DFT results

Formula & Space group & Functional & Energy of mixing from GaAlN2 and InAlN2 in the Cm structure [meV/atom] \\
\hline
In₃GaAl₄N₈ & #1 & PBE & 12.73 \\
InGaAl₂N₄ & #1 & SevenNet-l3i5+D3(BJ) (machine-learned potential) & 14.10 \\